Simulation summary

half-Heusler MgCuBi by r2SCAN -> ΔE (ZrBeSi-type phase − this phase) 225 meV per atom
Nowotny–Juza lithium zinc arsenide by r2SCAN -> ΔE (ZrBeSi-type phase − this phase) 119 meV per atom
cubic CoScTe (F-43m) by r2SCAN -> ΔE (ZrBeSi-type phase − this phase) 279 meV per atom
half-Heusler yttrium platinum bismuth by r2SCAN -> ΔE (ZrBeSi-type phase − this phase) 297 meV per atom